substitutional Mg impurity at a lattice site 3.1 Å beneath the (100) surface of W / rev-vdW-DF2 (remark: this method missed its lab check on pure metals) / substitution energy (Mg taken from solid Mg, W returned to solid W): 1.19 eV / segregation energy (from the like site 4.6 Å deep, negative if this site is favored): -0.46 eV
fluorine replacing one aluminum atom in the outermost layer of the (111) surface of Al₃Sc terminated by aluminum and scandium, optimized geometry has F off its nominal site / r2SCAN+rVV10 on rescaled rev-vdW-DF2 geometries (remark: the same calculation in rev-vdW-DF2 missed its lab check on pure metals) / substitution energy (F taken from gaseous HF minus ½ H2, Al returned to solid Al): -1.29 eV / segregation energy (from the like site 4.9 Å deep, negative if this site is favored): -2.22 eV
Hf in place of one Al atom 2.7 Å below the Al-terminated γ-TiAl(110) surface, indices of the four-atom cell / RPBE on rescaled rev-vdW-DF2 geometries (remark: the same calculation in rev-vdW-DF2 missed its lab check on pure metals) / substitution energy (Hf taken from solid Hf, Al returned to solid Al): 1.39 eV / segregation energy (from the like site 5.5 Å deep, negative if this site is favored): 0.01 eV
Sb-doped stepped Ir(211) (one dopant atom on the Ir site 2.2 Å below the surface) / RPBE on rescaled rev-vdW-DF2 geometries (remark: the same calculation in rev-vdW-DF2 missed its lab check on pure metals) / substitution energy (Sb taken from gaseous SbH3 minus 3/2 H2, Ir returned to solid Ir): 0.02 eV / segregation energy (from the like site 4.6 Å deep, negative if this site is favored): -0.40 eV
In_Rh substitutional defect 3.3 Å beneath the Si-terminated MnP-type RhSi(011) surface, unit cell with b < a < c / rev-vdW-DF2 (remark: this method missed its lab check on pure metals; a whole plane shifted sideways, so it may depend on the slab's size) / substitution energy (In taken from gaseous InH3 minus 3/2 H2, Rh returned to solid Rh): 0.52 eV
one Sn atom filling a single Rh vacancy 2.3 Å beneath the Al/Rh-terminated (110) facet of RhAl / r2SCAN+rVV10 on rescaled rev-vdW-DF2 geometries (remark: the same calculation in rev-vdW-DF2 missed its lab check on pure metals; metastable, as a structure with a displaced host atom lies over 1 eV lower) / substitution energy (Sn taken from solid α-Sn, Rh returned to solid Rh): 3.62 eV / segregation energy (from the like site 4.3 Å deep, negative if this site is favored): -1.12 eV
substitutional Al on the Si site 0.5 Å below the Si/Ti-terminated C54-TiSi₂(131) surface, a < b < c setting / BEEF-vdW on rescaled rev-vdW-DF2 geometries (remark: the same calculation in rev-vdW-DF2 missed its lab check on pure metals) / substitution energy (Al taken from solid Al, Si returned to solid Si): 0.08 eV / segregation energy (from the like site 4.6 Å deep, negative if this site is favored): -0.32 eV
Sb in place of one Mo atom 5.0 Å below the Si-terminated tetragonal MoSi2(112) surface / r2SCAN+rVV10 on rescaled rev-vdW-DF2 geometries (remark: the same calculation in rev-vdW-DF2 missed its lab check on pure metals) / substitution energy (Sb taken from gaseous SbH3 minus 3/2 H2, Mo returned to solid Mo): 4.82 eV
Al/Co-terminated CoAl(110) with one Al atom 2.1 Å below the surface replaced by Ga / RPBE on rescaled rev-vdW-DF2 geometries (remark: the same calculation in rev-vdW-DF2 missed its lab check on pure metals; run without spin, though it may be magnetic) / substitution energy (Ga taken from gaseous GaH3 minus 3/2 H2, Al returned to solid Al): -0.52 eV / segregation energy (from the like site 4.1 Å deep, negative if this site is favored): -0.04 eV
Cu-for-Ta substitution in amorphous Ta₅₀N₃₂O₁₈, avg. over sites / r2SCAN (remark: not checked against measurements; a learned potential made the glass) / substitution energy (against bulk Cu and bulk Ta): 0.99 eV
S in place of one Ni atom 4.0 Å below the ferromagnetic Ni(111) surface / BEEF-vdW on rescaled rev-vdW-DF2 geometries (remark: the same calculation in rev-vdW-DF2 missed its lab check on pure metals) / substitution energy (S taken from gaseous H2S minus H2, Ni returned to ferromagnetic solid Ni): 0.60 eV
Br substituting for one Si atom in the outermost atomic layer of Si-terminated PtSi(011), lattice constants ordered b < a < c, bromine displaced from the site upon relaxation / rev-vdW-DF2 (remark: this method missed its lab check on pure metals; metastable, as the impurity lies lower away from the site) / substitution energy (Br taken from gaseous HBr minus ½ H2, Si returned to solid Si): -0.45 eV / segregation energy (from the like site 5.1 Å deep, negative if this site is favored): -3.59 eV
one Cl atom replacing one Si atom 1.5 Å under the Si-terminated (011) face of IrSi, unit cell with b < a < c / r2SCAN+rVV10 on rescaled rev-vdW-DF2 geometries (remark: the same calculation in rev-vdW-DF2 missed its lab check on pure metals; metastable, as the impurity lies over 1 eV lower away from the site) / substitution energy (Cl taken from gaseous HCl minus ½ H2, Si returned to solid Si): 4.32 eV
substitutional Ge impurity at a lattice site 4.0 Å beneath the (110) surface of Rh / rev-vdW-DF2 (remark: this method missed its lab check on pure metals) / substitution energy (Ge taken from solid Ge, Rh returned to solid Rh): -0.76 eV / segregation energy (from the like site 5.2 Å deep, negative if this site is favored): -0.03 eV
I in place of one Si atom 0.4 Å below the Sc-terminated ScSi(010) surface, axes c < a < b, I relaxes off the site / r2SCAN+rVV10 on rescaled rev-vdW-DF2 geometries (remark: the same calculation in rev-vdW-DF2 missed its lab check on pure metals; run without spin, though it may be magnetic) / substitution energy (I taken from gaseous HI minus ½ H2, Si returned to solid Si): -1.66 eV / segregation energy (from the like site 5.4 Å deep, negative if this site is favored): -3.87 eV
one Mg atom replacing one Si atom 4.1 Å under the Si-terminated (101̄2) face of NbSi₂ / RPBE on rescaled rev-vdW-DF2 geometries (remark: the same calculation in rev-vdW-DF2 missed its lab check on pure metals) / substitution energy (Mg taken from solid Mg, Si returned to solid Si): 1.62 eV
Sn in place of one Ir atom 4.4 Å below the Al/Ir-terminated IrAl(110) surface / BEEF-vdW on rescaled rev-vdW-DF2 geometries (remark: the same calculation in rev-vdW-DF2 missed its lab check on pure metals) / substitution energy (Sn taken from solid α-Sn, Ir returned to solid Ir): 4.10 eV
Ag in place of one Al atom in the top plane of the Al-terminated RuAl(100) surface / rev-vdW-DF2 (remark: this method missed its lab check on pure metals) / substitution energy (Ag taken from solid Ag, Al returned to solid Al): 1.34 eV / segregation energy (from the like site 5.8 Å deep, negative if this site is favored): -2.03 eV
one silicon atom incorporated on the titanium sublattice of Al₃Ti at 1.3 Å below the aluminum-terminated (110) face, optimized geometry has Si off its nominal site / RPBE on rescaled rev-vdW-DF2 geometries (remark: the same calculation in rev-vdW-DF2 missed its lab check on pure metals) / substitution energy (Si taken from solid Si, Ti returned to solid Ti): 2.27 eV / segregation energy (from the like site 4.0 Å deep, negative if this site is favored): 0.26 eV
Mg_Si defect 3.5 Å beneath the Ni-terminated (100) surface of δ-Ni₂Si, unit cell with b < a < c / r2SCAN+rVV10 on rescaled rev-vdW-DF2 geometries (remark: the same calculation in rev-vdW-DF2 missed its lab check on pure metals; the clean slab may be magnetic) / substitution energy (Mg taken from solid Mg, Si returned to solid Si): 1.62 eV
N in place of one Ta atom 3.3 Å below the Si-terminated TaSi2(10-12) surface, N relaxes off the site / r2SCAN+rVV10 on rescaled rev-vdW-DF2 geometries (remark: the same calculation in rev-vdW-DF2 missed its lab check on pure metals) / substitution energy (N taken from gaseous NH3 minus 3/2 H2, Ta returned to solid Ta): 4.52 eV / segregation energy (from the like site 4.2 Å deep, negative if this site is favored): -0.76 eV
substitutional F impurity at a lattice site 3.6 Å beneath the (100) surface of Cu / rev-vdW-DF2 (remark: this method missed its lab check on pure metals) / substitution energy (F taken from gaseous HF minus ½ H2, Cu returned to solid Cu): 1.90 eV / segregation energy (from the like site 5.4 Å deep, negative if this site is favored): 0.06 eV
Co/Si-terminated CoSi(100) with one Co atom 3.0 Å below the surface replaced by Al / rev-vdW-DF2 (remark: this method missed its lab check on pure metals; the clean slab may be magnetic) / substitution energy (Al taken from solid Al, Co returned to ferromagnetic solid Co): 1.24 eV
Hf in place of one Ru atom in the top plane of the Ru(0001) surface / r2SCAN+rVV10 on rescaled rev-vdW-DF2 geometries (remark: the same calculation in rev-vdW-DF2 missed its lab check on pure metals) / substitution energy (Hf taken from solid Hf, Ru returned to solid Ru): -1.71 eV / segregation energy (from the like site 4.2 Å deep, negative if this site is favored): -1.10 eV